Simulation summary

crystal	symmetry	system	method	remark	result
Mn substituting for Si at the (113) twin boundary in C54 TiSi2	-	2.79 solute atoms per nm², with a the shortest axis and c the longest	r2SCAN + Landauer transport	this method missed its lab check on pure metals' clean boundaries; the solute changed the boundary's structure; may not be converged	change in specific resistance relative to the clean grain boundary 0.28 fΩ m²; resistance-area product 1.96 fΩ m²; average electron reflection coefficient 54.0 %; Landauer conductance per unit area 0.2760 ×10¹⁵ S/m²
I_S-doped cubic ZnS (F-43m) at 6.25% S-site occupancy (1.6×10^21 cm^-3)	-	periodic array of neutral dopants, at the undoped r2SCAN lattice, no spin-orbit coupling	r2SCAN meta-GGA	not checked against measurements	number of conduction-band electrons per donor 1
the reaction Ru(dmpd)2* → Ru(dmpd)* + dmpd* on Ru(0001) precovered with 5.0 H per nm²	-	1.59 nm² cell, dmpd: 2,4-dimethylpentadienyl	harmonic transition-state theory on rev-vdW-DF2	this method missed its lab check on clean surfaces' barriers; the barrier may be far too high, as the path may not begin at the reactant's lowest pose; the search may have missed a lower arrangement of the layer; any barrier to entering the layer is left out; DFT didn't follow the whole path; the saddle is mainly another motion than the bond's breaking; may be too fast, as any rise to the separated fragments isn't counted	base-10 logarithm of the reaction probability per incident gas molecule at 300 °C, if not blocked by the layer -0.2
near-interface Si-O bond in amorphous SiO2/β-Ga2O3(-201)	-	1.7 Å into the amorphous SiO2 from interface 1, total charge 0, reaction: Si-O + H2 → Si-H + H-O	RPBE	one path at one site in one model; the bonds that change differ from those named; an end point may not be fully relaxed; more than one step, with one saddle converged; not checked against measurements	energy at the top of the minimum-energy path relative to the unreacted neutral site and isolated H2 2.17 eV
a-Ga-Zn-O (cation ratio Ga:Zn = 1:5)	-	Zn atom (bonded to 4 O; 3.82 Å from the defect) at an O vacancy holding one H (charge +1; as H on metal; the missing O was bonded to 1 Ga and 2 Zn; nearest metals Ga at 1.7 Å, Zn at 1.9 Å, Zn at 2.1 Å, Ga at 3.2 Å and Zn at 3.2 Å)	HSE06 on r2SCAN geometries	such values missed their lab check; a learned potential made the glass; the sign means little, as η is near 1	⁶⁷Zn NQCC (C_Q) 25.5 MHz
Ti-for-Si substitution in the near-interface region of SiO2 on polar-oriented 4H-SiC	-	1.3 Å into the 4H-SiC from interface 2, the C face, (000-1), of 4H-SiC against SiO2, at a site bonded to 4 C	TASK	one site in one model; a metastable level in HSE06; includes a wider rearrangement of the stack; its depth differs with its charge	thermodynamic charge-state transition energy (-1/-2) measured from the valence band top of 4H-SiC 1.74 eV
gas-phase silylation Ni(dmap)2 + Si2H6 → Ni(SiH3)(dmap) + SiH3OCH(CH2N(CH3)2)(CH3)	-	dmap: 1-dimethylamino-2-propoxide	ωB97M-V//ωB97X-D3(BJ)	-	κ_Eckart at 100 °C for the highest TS on the triplet path 1; κ_Eckart at 200 °C for the highest TS on the triplet path 1; κ_Eckart at 300 °C for the highest TS on the triplet path 1; κ_Eckart at 400 °C for the highest TS on the triplet path 1
hydroxylated MgO(111), with 13.1 bridging OH per nm²	-	reaction O-H* + SiH3(NiPr2) → O-SiH3* + HNiPr2 (first ligand exchange), 0.91 nm² cell	rev-vdW-DF2//r2SCAN+rVV10	r2SCAN+rVV10 missed its lab check on barriers; a higher saddle may lie on the way; a lower path may exist	activation energy Ea measured from the adsorbed state 0.79 eV; barrier height measured from the separated reactants 0.31 eV; backward activation energy from the adsorbed product complex 1.85 eV; effective barrier with desorption included (largest climb from any state to a later one along the reaction path) 0.79 eV
HfO2	-	recoiling O atom, monoclinic baddeleyite structure, axes a < b < c, β = 99°, bonded to 4 Hf, 192-atom cell at 0 K, kicked along [1 0.58 -0.25], 31° from pointing at a bonded neighbour, on a line that passes 1.0 Å from the O atom 2.8 Å ahead	r2SCAN molecular dynamics	this method missed its lab check in oxides	Ed (any lasting lattice damage) 34.2 eV; TDE for Frenkel pair production (PKA or any other atom) 34.2 eV
the reaction SiBrI2* → SiBrI* + I* on Si-terminated Mo5Si3(110)	-	-	optB88-vdW//rev-vdW-DF2	not checked against measurements	energy change of the surface reaction, each species adsorbed on its own -1.01 eV
CH2 on Al/Cu-terminated η2-CuAl(001) (axis setting b < c < a)	-	-	rev-vdW-DF2	-	nearest-neighbour C_ads–Al_surf distance 2.03 Å; maximum C–H bond distance in the adsorbate 1.11 Å
dangling bond on a Ga atom bonded to three N, with Cl added, near the interface of SiO2 on the polar orientations of GaN	-	0.6 Å into the GaN from interface 1, the Ga face, (0001), of GaN against SiO2	HSE06 hybrid DFT	one site in one model; the site was built around H, so may be tight; a lower structure may be missing; the passivant also bonds to other atoms; not checked against measurements	Eb(Cl) at constant q = +1 (vs. free Cl atom, Eb > 0 means bound) 0.76 eV
diantimony tritelluride	-	primary knock-on antimony atom, tetradymite structure, bonded to 6 Te, 140-atom cell at 0 K, at r2SCAN+rVV10's lattice, kicked along [-0.49 -0.51 1 -0.26], 24° from pointing at a bonded neighbour, on a line that passes 1.3 Å from the Te atom 2.9 Å ahead	r2SCAN molecular dynamics	not checked against measurements	Ed (any lasting lattice damage) 12.5 eV
CH3/Si(111) at full coverage, one CH3 per surface Si atom	-	one impact of a neutral 25 eV Ar atom, incident along the normal, on a line that passes 1.03 Å from H 2.3 Å above the top and 1.30 Å from H 2.3 Å above the top, slab at 0 K	r2SCAN molecular dynamics	not checked against measurements; a longer run might end differently; one trajectory, not a mean	relaxed depth of the remaining Ar relative to the host's highest atom, positive below 1.5 Å; distance from the Ar that stays to the nearest Si atom (after relaxing) 2.53 Å; number of the slab's bonds left broken between the atoms that remain, after relaxing 0.00; bond formation count in the slab between the remaining atoms, after relaxing 0.00
adsorbate-free Ni(111) surface	-	ordered monolayer of the alkyne C20H38 (R-C≡CH → RCC* + ½ H2, R = octadecyl)	optB88-vdW on rev-vdW-DF2 geometries	not checked against measurements; a small difference, which magnifies errors	reaction energy per additional molecule as coverage goes from 3.85 to 4.81 nm⁻² (negative if favourable) -3.3 eV; reaction energy per additional molecule as coverage goes from 4.81 to 5.50 nm⁻² (negative if favourable) -4.2 eV
β-gallium sesquioxide	-	Ca_Ga–Si_Ga center, charge 0, on the Ga site with 6 O at 1.94 to 2.07 Å and the Ga site with 4 O at 1.84 to 1.87 Å, atom: O with 1 Si at 1.61 Å, 1 Ga at 1.85 Å and 1 Ca at 2.23 Å, 1.6 Å from the defect	r2SCAN ΔSCF	such values missed their lab check	O 1s binding energy shift with respect to the corresponding site in the pristine bulk 0.46 eV; O 1s binding energy minus its site-averaged value in the defect-free lattice 0.58 eV; initial-state O 1s binding-energy shift with respect to the corresponding site in the pristine crystal -0.06 eV; final-state contribution to the O 1s core-level shift relative to the same site in the perfect crystal 0.52 eV
amorphous In-Ga-Zn-O (In:Ga:Zn = 2:1:2)	-	O atom (bonded to 3 In and 1 Zn; 3.87 Å from the defect) at interstitial H (charge -1; as a hydroxyl; nearest metals Zn at 2.6 Å, In at 2.6 Å, In at 2.9 Å, In at 2.9 Å and In at 3.0 Å)	HSE06 on r2SCAN geometries	such values missed their lab check; a learned potential made the glass; it may ionize in a larger cell; metals trap two of the electrons, and in HSE06 such forms are almost never as stable as charge +1	nuclear quadrupole coupling constant C_Q of ¹⁷O 4.00 MHz
monoclinic zirconium(IV) oxide	P21/c	C_O–Ca_Zr center, in its lowest form at each charge	HSE06 hybrid DFT	not checked against measurements	lowest principal value of the force dipole tensor at defect charge q = +4, Fermi level at the top of the valence band (positive when it dilates the crystal) 17.6 eV; second-largest principal value of the elastic dipole tensor Pij at q = +4 with the Fermi level at the valence band edge (positive sign for expansion) 20.8 eV; highest principal component of the elastic dipole tensor, P_max (charge state +4, Fermi level at the valence band maximum, positive for expansion of the host) 27.0 eV
Mg-doped GaSb (F-43m, 5.5×10²⁰ cm⁻³, 3.12% of Ga sites substituted)	-	periodic array of neutral dopants, at the undoped r2SCAN+rVV10 lattice, no spin-orbit coupling	r2SCAN meta-GGA	not checked against measurements	depth of EF below the valence-band edge for rigid undoped-host bands with the same hole count 0.254 eV; electronic density of states at EF from the undoped band structure, held rigid with the same number of valence band holes 3.4e+21 per eV per cm³
hydroxylated wurtzite ZnO(0001), with 5.6 bridging OH per nm²	-	F atom (in ClF2; bonded to Cl; accepting an H bond from O) of reacted ClF3 (split into ClF2 (on O and Zn) and F (on Zn)), coverage 0.92 per nm²	r2SCAN on r2SCAN+rVV10 geometries	the slab has an unscreened polarization field; other products may be lower; less sure, as electrons probably drifted into a level that the hole pulls down	final-state partial charge on F from Bader analysis, including the charge of the core hole 0.04 e; number of electrons gained by the adsorbate on core-hole formation from Bader analysis, which overestimates the charge transfer 0.42
CH2CHCCH(ads) → CHCHCCH(ads) + H(ads) on the Rh(100) surface	-	-	harmonic transition-state theory on r2SCAN+rVV10//rev-vdW-DF2	the same calculation in rev-vdW-DF2 missed its lab check on barriers	decadic logarithm of the forward rate coefficient in s⁻¹ at 200 °C 10.4; decadic logarithm of the forward rate coefficient in s⁻¹ at 300 °C 10.9; decadic logarithm of the forward rate coefficient in s⁻¹ at 400 °C 11.2; log10 of the reverse rate coefficient in s⁻¹ per surface site at 300 °C, for unit coverages of the reacting species 8.3; log10 of the reactive sticking coefficient at 300 °C 0.0
α-Al2O3	R-3c	Ge on Al's site next to Ge on Al's site, charge 0	r2SCAN meta-GGA	-	mean Bader charge on 3 O atoms at 1.6 Å from the defect centre -1.52 e; mean Bader charge on 3 O atoms at 2.8 Å from the defect centre -1.60 e; mean Bader charge on 2 Al atoms at 2.8 Å from the defect centre 2.52 e; mean Bader charge on 3 O atoms at 2.9 Å from the defect centre -1.55 e; mean Bader charge on 3 Al atoms at 3.0 Å from the defect centre 2.52 e; mean Bader charge on 2 O atoms at 4.6 Å from the defect centre -1.68 e
a-In-Zn-O (cation ratio In:Zn = 1:5)	-	In atom (bonded to 5 O at 2.07 to 2.28 Å), defect-free, quenched sample 4	r2SCAN meta-GGA	such values missed their lab check, which had only other elements; a learned potential made the glass; the sign means little, as η is near 1	¹¹⁵In C_Q -94 MHz; electric-field-gradient (EFG) asymmetry η 0.95
Al2O3/GaN(0001) with N_O near the interface	-	1.1 Å into the amorphous Al2O3 from interface 1, the Ga face, (0001), of GaN against Al2O3, at a site bonded to 2 Al + 1 Ga	HSE06 hybrid DFT	one site in one model; this method missed its lab check	A_iso(14N) of the atom with the highest spin population, q = 0 28.8 MHz